Calculated properties

compound	symmetry	case	method	remark	result
polar orthorhombic (Pca21) ZrO2 with Ba on 3.12% of the cation sites and compensating vacancies on 1.56% of the O sites	-	(001) film at +3% biaxial strain, one quasi-random Zr31BaO63 cell	HSE06 on r²SCAN+rVV10 geometries	not checked against measurements	calculated electronic band gap (counting any defect levels) 5.06 eV
amorphous Si3N4 slab terminated by F (4.3 per nm²) and NH (4.3 per nm²)	-	reaction N-H* + HfCl4 → N-HfCl3* + HCl, 1.16 nm² periodic slab, gas held at 10 Pa	transition-state theory on HSE06-D3(BJ)//r²SCAN+rVV10	r2SCAN+rVV10 missed its lab check on sticking probabilities; its edge-sharing tetrahedra may be unusually reactive; one patch of a glass that a learned potential made; the slab has a lower form; with estimated vibrations	lg(r_net / s⁻¹) per site, competing pathways excluded, T = 150 °C 0.2; lg(r_net / s⁻¹) per site, competing pathways excluded, T = 250 °C 0.3; lg(r_net / s⁻¹) per site, competing pathways excluded, T = 350 °C 0.3; lg(r_net / s⁻¹) per site, competing pathways excluded, T = 450 °C 0.3
MnP-type NiSi	Pnma, No. 62	substitutional P impurity at the Ni site	r²SCAN	not checked against measurements	relaxation volume 8.6 Å³; dE_f/dε for biaxial strain in the (001) plane, tension positive 1 meV/%; ∂E_form/∂ε for [100] uniaxial loading with free lateral relaxation, tensile strain positive 82 meV/%
Cu(111) (clean surface)	-	reaction [C4H9O3P]H* + Hf(NMe2)4 → [C4H9O3P]Hf(NMe2)3* + HNMe2 (Hf(NMe2)4 = tetrakis(dimethylamido)hafnium) at a full inhibitor layer of butylphosphonic acid (bound by BuPO3H2 → PC4H10O3* + ½ H2; 5.4 per nm²), slab cell with a surface area of 1.48 nm²	rev-vdW-DF2//r²SCAN+rVV10	not checked against measurements; from a constrained structure, not a true saddle	saddle-point energy relative to the isolated reactants 2.36 eV; transition-state energy relative to the adsorbed state 2.85 eV
an adlayer of atomic F on Si-terminated C54-TiSi2(111)	-	1.36 nm² cell	RPBE//rev-vdW-DF2	not checked against measurements; the surface itself rearranges	integral formation energy per adsorbate at 4.4 nm⁻², referred to gaseous F2 -3.68 eV; integral formation energy per adsorbate at 6.6 nm⁻², referred to gaseous F2 -3.66 eV; integral formation energy per adsorbate at 8.8 nm⁻², referred to gaseous F2 -3.66 eV
isolated copper adatom on an unsupported 2H-MoS2 monolayer	-	-	r²SCAN+rVV10	not checked against measurements	defect formation energy in the neutral charge state, with the Cu chemical potential set by fcc Cu 2.34 eV
reaction CH3NCH* → CH3N* + CH* on Mo/Si-terminated tetragonal MoSi2(110)	-	-	harmonic transition-state theory on optB88-vdW//rev-vdW-DF2	the same calculation in rev-vdW-DF2 missed its lab check on barriers	log10 of the rate constant of the forward reaction in s⁻¹ at 200 °C 1.3; log10 of the rate constant of the forward reaction in s⁻¹ at 300 °C 3.4; log10 of the rate constant of the forward reaction in s⁻¹ at 400 °C 5.0; log10 k_b (s⁻¹ per site, unit coverages) at 300 °C -6.8
perovskite cell of 4 SrTiO3 units with 1 of its strontium atoms replaced by barium	-	(001) film at -2% biaxial strain, space group Cmm2, pseudocubic axes a ≤ b, single domain at 0 K and fixed strain	r²SCAN+rVV10 with PBEsol's Born charges and ε∞	this method missed its lab check; a very soft mode makes the permittivity uncertain normal to the film; for one orientation of the dopants; the cell is polar, so this may be a frozen ferroelectric's response; its symmetry isn't settled; omits the quantum motion that keeps real SrTiO3 non-polar	lower bound on the lowest principal static permittivity 37.0; principal static dielectric constant ε_2 (ε_1 ≤ ε_2 ≤ ε_3) 96.5; largest eigenvalue of the static dielectric tensor 101
hydroxylated m-ZrO2(-111), bridging OH coverage 4.5 nm⁻²	-	full inhibitor layer of bis(dimethylamino)dimethylsilane (bound by SiMe2(NMe2)2 + H* → SiC4H12N* + C2H7N), 1.33 nm² periodic slab, molecular surface concentration 2.3 nm⁻²	r²SCAN+rVV10	-	slab HOMO energy vs. vacuum -5.80 eV; conduction band minimum of the slab relative to vacuum -1.52 eV
(111) CdF2 surface	-	reaction Cd* + F* + Al(CH3)3(g) → Cd(CH3)* + AlF(CH3)2(g) at a top Cd atom (originally bonded to 7 F), A = 1.50 nm² per surface cell	rev-vdW-DF2//r²SCAN+rVV10	not checked against measurements; a state may be metastable	energy change on ligand uptake -0.21 eV
amorphous Al2O3 surface bearing 7.2 OH groups per nm²	-	reaction O-H* + MoCl5 → O-MoCl4* + HCl at a full inhibitor layer of pivalic acid (bound by tBuCOOH + OH* → C5H9O2* + H2O; 3.6 per nm²), 1.11 nm² periodic slab, gas held at 10 Pa	transition-state theory on HSE06-D3(BJ)//r²SCAN+rVV10	not checked against measurements; from a constrained structure, not a true saddle; one patch of a glass that a learned potential made; the final products' energy is unknown; the slab has a lower form; with estimated vibrations	lg(r_net / s⁻¹) per site, competing pathways excluded, T = 250 °C -40.6; lg(r_net / s⁻¹) per site, competing pathways excluded, T = 400 °C -32.1; lg(r_net / s⁻¹) per site, competing pathways excluded, T = 550 °C -26.7
Si(001)-(2×1) slab with the remaining surface sites passivated by hydrogen	-	gain peak (mostly the symmetric Si-H stretch of SiH3 bonded to Ge) in the infrared difference spectrum (after less before, reacting groups only, field normal to the surface, 20 cm-1 line width) of the step SiH3Cl(g) → SiH3* + Cl* (at neighbouring atoms of two dimers in one row (bare Ge and bare Ge)), A_cell = 2.4 nm²	r²SCAN+rVV10	not checked against measurements; this method's intensities are noisy on Si and Ge, and weak ones by twofold or more; the product may have lower forms	IR intensity gain per cell, expressed as a single line of equal peak height 18 km/mol
Lu-doped polar orthorhombic Hf0.5Zr0.5O2 (Pca2₁) with Lu on 6.25% of cation sites and charge-compensating vacancies on 1.56% of O sites	-	zero pressure, single Hf15Zr15Lu2O63 SQS realization, uniform (no nucleation or domain walls) switching through the tetragonal phase	r²SCAN+rVV10	-	average displacement of the anions with respect to the cations 0.539 Å; effective anion charge averaged over the switching path -1.96 e
gas-phase dissociative electron attachment e⁻ + SiCl3(dmp) → SiCl3⁻ + dmp	-	dmp: 3-dimethylaminopropyl	r²SCAN-D4//ωB97X-D3(BJ)	not checked against measurements	E_th (thermochemical, 0 K) 0.88 eV
second transition state in the aqueous oxidation of the In-P bond of InCl2(H2O)-PH2 (a cluster model of InP) by Br2	-	3 further explicit waters, etchant at 1 mol/L, multistep oxidation; at this point: In-P breaks	ωB97M-V/SMD//B3LYP-D4	the vibrations don't confirm a saddle	Wiberg bond index of the In–P bond to the leaving group 0.12; central In atomic charge (IAO) 1.32 e; q_IAO(leaving P) 0.28 e
gas-phase CF3⁺ formation via e⁻ + Si(CF3)F → SiF + CF3⁺ + 2e⁻	-	-	B2GP-PLYP-D3(BJ)//ωB97X-D3(BJ)	not checked against measurements	E_th (thermochemical, 0 K) 11.99 eV
Ru(0001), with a quarter layer of O in hcp hollows (2×2)	-	Cl atom (bonded to Si, and to Ru of the surface) of intact adsorbed SiMe3Cl, coverage 0.99 per nm²	r²SCAN ΔSCF on r²SCAN+rVV10 geometries	not checked against measurements; at best metastable, as a reacted form is lower	core-level Cl 2p3/2 binding-energy shift (relative to Cl bonded to Si in gaseous SiMe3Cl, after adding the adsorbate-free surface's work function) -0.52 eV; initial-state part of the Cl 2p3/2 shift (relative to Cl bonded to Si in gaseous SiMe3Cl, after adding the adsorbate-free surface's work function) 1.90 eV; final-state (screening) part of the Cl 2p3/2 shift (relative to Cl bonded to Si in gaseous SiMe3Cl, after adding the adsorbate-free surface's work function) -2.42 eV
alpha-quartz SiO2	-	complex of a substitutional N impurity at the O site and a substitutional B impurity at the Si site, charge 0, spin 1, about C1 symmetry, nucleus: Si with 3 O at 1.59 to 1.60 Å and 1 N at 1.78 Å, 1.78 Å from the atom with the most spin	DD-PBE0 on HSE06 geometries	the ground state is unsure; HSE06, which gave the structure, may spread the hole too far	∫(ρ↑ − ρ↓) dV over the atom's Voronoi cell 0.011 electrons
CCHC(O)CHC adsorbed on the Rh (211) facet	-	-	rev-vdW-DF2	-	shortest C-Rh distance (adsorbate C, surface Rh) 2.00 Å; maximum C–C bond distance in the adsorbate 1.51 Å; internal C-H bond length of the adsorbate 1.10 Å; internal C-O bond length of the adsorbate 1.23 Å
HfO2 (polar orthorhombic, No. 29) doped with Gd and Ta on 3.12% and 3.12% of the cation sites respectively	-	zero stress, single Hf30GdTaO64 SQS, homogeneous polarization switching via Pbcm, O ions crossing the cation planes	DFT-LDA	the same calculation in r2SCAN+rVV10 missed its lab check; real films switch at far lower fields	E_c (intrinsic, max. path slope, forward) 19.5 MV/cm; ideal coercive field from the steepest point of the switching energy profile, backward 20.9 MV/cm
reaction cyclo[CH(Si)CHCHCHCH]* → (Cp)* + Si* on Ru/Si-terminated CsCl-type RuSi(110)	-	-	harmonic transition-state theory on optB88-vdW//rev-vdW-DF2	the same calculation in rev-vdW-DF2 missed its lab check on barriers	log10 of the rate constant of the forward reaction in s⁻¹ at 200 °C 7.5; log10 of the rate constant of the forward reaction in s⁻¹ at 300 °C 8.5; log10 of the rate constant of the forward reaction in s⁻¹ at 400 °C 9.2; log10 k_b (s⁻¹ per site, unit coverages) at 300 °C 10.4
an O vacancy in amorphous In-Ga-Zn oxide (In:Ga:Zn = 3:2:1)	-	174-atom sample no. 6	HISS + transition-state theory with r²SCAN prefactors	a learned potential made the glass; not checked against measurements; the highest saddle's energy is only estimated	log10 D (cm²/s) at 100 °C, q = +2 -21.6; log10 D (cm²/s) at 200 °C, q = +2 -17.1; log10 D (cm²/s) at 300 °C, q = +2 -14.1; log10 D (cm²/s) at 400 °C, q = +2 -12.0
gas-phase reaction AsH3 + H2O → AsH2(OH) + H2	-	-	PBE0-D3(BJ)	not checked against measurements; the barrier from the reactants' complex may be much higher	ΔH^‡ at 298 K for one step, referenced to isolated reactants 232.7 kJ/mol; Eyring activation entropy of one step at 298 K and 1 bar, with separated reactants as reference -133 J/(mol K)
InZr2C MAX phase	-	r²SCAN geometry	PBEsol + Boltzmann transport with a constant mean free path	not checked against measurements	three-axis-averaged transverse orbital Δρ/ρ(0) at Bℓ = 100 T nm (ℓ the mean free path) 1.5 %; three-axis-averaged transverse orbital Δρ/ρ(0) at Bℓ = 1000 T nm (ℓ the mean free path) 54 %; longitudinal orbital magnetoresistance Δρ/ρ at Bℓ = 100 T nm, averaged over three axes 0.21 %; longitudinal orbital magnetoresistance Δρ/ρ at Bℓ = 1000 T nm, averaged over three axes 4.3 %